{"formula": "gaseous TaO(NH2)3⁻", "case": "doublet, anion of: triamidooxotantalum", "xc": "ωB97X-D3(BJ)", "remark": "the ion is at best metastable", "Ta-O distance [Å]": 1.768, "shortest Ta-N distance (center to ligand) [Å]": 2.050, "longest Ta-N distance (center to ligand) [Å]": 2.081, "smallest N-Ta-N angle [degrees]": 83, "largest N-Ta-N angle [degrees]": 116, "smallest N-Ta-O angle [degrees]": 109}
{"formula": "gaseous Ta(O)Me⁻", "case": "doublet, anion of: methyloxotantalum", "xc": "ωB97X-D3(BJ)", "Ta-O distance [Å]": 1.733, "Ta-C distance [Å]": 2.194, "C-Ta-O angle [degrees]": 116}
{"formula": "Ta(CH3O)5 + BH3 → TaH(CH3O)4 + BH2OCH3 (gas-phase ligand exchange)", "xc": "ωB97X-D3(BJ)", "Ta-O distance (reacting bond in the first reactant) [Å]": 1.92, "Ta-O Mayer bond order (reacting bond in the first reactant)": 1.05, "Hirshfeld charge on the Ta in the first reactant [e]": 0.87, "B-H distance (reacting bond in the second reactant) [Å]": 1.20, "B-H Mayer bond order (reacting bond in the second reactant)": 0.98, "Hirshfeld charge on the B in the second reactant [e]": 0.18}
{"formula": "second transition state of Ta-O bond breaking during aqueous etching of Ta2O5 with HF (modeled by the TaO(OH)2-OTaO(OH)2 cluster)", "case": "3 further explicit waters, etchant at 1 mol/L, a path on which the metal first binds the new group; at this point: 2 H transfers", "xc": "B3LYP-D4/C-PCM", "Ta-O distance (bond to the leaving group) [Å]": 2.014, "magnitude of the imaginary frequency [cm-1]": 456}
{"formula": "gaseous Ta(O)Me3⁺", "case": "doublet, cation of: trimethyloxotantalum", "xc": "ωB97X-D3(BJ)", "Ta-O distance [Å]": 1.684, "shortest Ta-C distance (center to ligand) [Å]": 2.102, "longest Ta-C distance (center to ligand) [Å]": 2.443, "smallest C-Ta-C angle [degrees]": 105, "largest C-Ta-C angle [degrees]": 118, "smallest C-Ta-O angle [degrees]": 103}
{"formula": "second transition state of Ta-O bond breaking during aqueous etching of Ta2O5 with H3PO4 (modeled by the TaO(OH)2-OTaO(OH)2 cluster)", "case": "3 further explicit waters, etchant at 1 mol/L, a path on which the metal first binds the new group; at this point: 2 H transfers", "xc": "B3LYP-D4/C-PCM", "Ta-O distance (bond to the leaving group) [Å]": 2.068, "magnitude of the imaginary frequency [cm-1]": 837}
{"formula": "the second transition state in the aqueous cleavage of the Ta-O bond of TaO(OH)2-OTaO(OH)2 (a cluster model of Ta2O5) by NH3", "case": "3 further explicit waters, etchant at 1 mol/L, a path on which the metal first binds the new group; at this point: Ta-O breaks", "xc": "B3LYP-D4/C-PCM", "Ta-O distance (bond to the leaving group) [Å]": 3.299, "magnitude of the imaginary frequency [cm-1]": 59}
{"formula": "initial intermediate in aqueous-phase Ta–O bond breaking by H3PO4 in the TaO(OH)2–OTaO(OH)2 cluster model of Ta2O5", "case": "3 further explicit waters, etchant at 1 mol/L, a path on which the metal first binds the new group; at this point: with the bond whole and a new group other than water on the metal", "xc": "B3LYP-D4/C-PCM", "Ta-O distance (bond to the leaving group) [Å]": 1.936}
{"formula": "gaseous Ta(O)H", "case": "name: hydridooxotantalum", "xc": "ωB97X-D3(BJ)", "remark": "a ground state's spin is unsure", "Ta-O distance [Å]": 1.696, "Ta-H distance [Å]": 1.787, "H-Ta-O angle [degrees]": 107}
{"formula": "the fifth transition state in the aqueous cleavage of the Ta-O bond of TaO(OH)2-OTaO(OH)2 (a cluster model of Ta2O5) by two HF", "case": "3 further explicit waters, etchant at 1 mol/L, its parts already together, a path on which the metal first binds the new group; at this point: 2 H transfers", "xc": "B3LYP-D4/C-PCM", "Ta-O distance (bond to the leaving group) [Å]": 2.244, "magnitude of the imaginary frequency [cm-1]": 483}
{"formula": "third transition state in the aqueous cleavage of the Ta-O bond of TaO(OH)2-OTaO(OH)2 (a cluster model of Ta2O5) by acetic acid", "case": "3 further explicit waters, etchant at 1 mol/L, a path on which the metal first binds the new group; at this point: Ta-O breaks", "xc": "B3LYP-D4/C-PCM", "Ta-O distance (bond to the leaving group) [Å]": 3.084, "magnitude of the imaginary frequency [cm-1]": 97}